DFT results

crystal & space group & method & formation energy [eV/atom] \\
\hline
MgIn₂P₂ & R-3m & PET-OMat-S (machine-learned potential) & -0.28 \\